First-principles data

We ran the bands' velocities (r2SCAN, with PBEsol's spin-orbit correction) on Sc3IrAl3Ge2 [P-62m] (spin-orbit: if heavy) and found that its Drude plasma frequency from r2SCAN, SOC-corrected where applicable is 2.76 eV. When BaPdSn3 [I4mm] (spin-orbit: if heavy) is calculated with the bands' velocities (r2SCAN, with PBEsol's spin-orbit correction), the Drude plasma frequency from r2SCAN, SOC-corrected where applicable is 4.42 eV. We ran the bands' velocities (r2SCAN, with PBEsol's spin-orbit correction) on LuPd3 [Pm-3m] and found that its Drude plasma frequency from r2SCAN, SOC-corrected where applicable is 4.81 eV. When ordered Ta2Se0.5S0.5 [P4mm] is calculated with the bands' velocities (r2SCAN, with PBEsol's spin-orbit correction), the Drude plasma frequency from r2SCAN, SOC-corrected where applicable is 2.32 eV.